{"formula": "H at an interstitial site in amorphous Ga-Zn oxide (Ga:Zn = 1:2 at. ratio)", "case": "EF − E_CBM = 0, Δμ = 0 with respect to ½H2", "xc": "HSE06 (relaxed in HSE06)", "remark": "a learned potential made the glass; the activation energy is too high, to judge by measurements", "σ(E_f,min + Em,LR) over samples, q = +1 [eV]": 0.10}
{"formula": "a-Ga2O3:H_i", "case": "EF − E_CBM = 0, Δμ = 0 with respect to ½H2", "xc": "DD-PBE0", "remark": "a learned potential made the glass; the activation energy is too high, to judge by measurements", "σ(E_f,min + Em,LR) over samples, q = +1 [eV]": 0.14}
{"formula": "interstitial H in amorphous In-Sn oxide (In:Sn = 5:1)", "case": "Fermi level at the conduction band minimum, against ½H2", "xc": "HISS", "remark": "a learned potential made the glass; the activation energy is too high, to judge by measurements on In-Ga-Zn oxides", "σ(E_f,min + Em,LR) over samples, q = +1 [eV]": 0.11}